Compound, Symmetry, Theory, Atomic volume [Å^3/atom]
Ta3Nb2Sn2Te2, Cm, DFT (PBE), 21.5
Cs3NbF8, I-42m, r2SCAN meta-GGA, 19.3
In2K4O3, C2/m, optB86b-vdW, 23.2
Tb2ErNi2, C2/m, r2SCAN meta-GGA, 22.1